formula & space group & method & result \\
\hline
Cs$_2$SnO$_2$ & Pnma & r2SCAN+rVV10 & ρ 4.99 g/cm3; energy above the convex hull of competing phases 5 meV/atom; crystal binding energy relative to isolated atoms 3.72 eV/atom \\
Al2O3: α-Al2O3 with 1 C, 2 O and 2 H added, and 1 Al removed, in charge state −1, structure 065e8f & - & r2SCAN & energy relative to the initial configuration -2.89 eV \\
Si: the Si(001) surface with 1 B, 4 P and 1 H added, structure 906b3e & - & PBEsol & energy relative to the initial configuration -2.43 eV \\
Th$_2$Ge(101) surface & I4/mcm & r2SCAN & work function Φ 2.98 eV \\